Computed values

Formula; Space group; Theory; Computed band gap [eV]
tetragonal AgZn2AlTe4; I-42m; GW (G0W0 from r2SCAN); 2.3